Simulation summary

Formula & System & Functional & Density of states N(E) averaged over approximately E$_{F}$ ± 0.2 eV [states/eV per atom] \\
\hline
C54-titanium disilicide & -0.75% uniaxial strain along [100] & PBEsol & 0.380 \\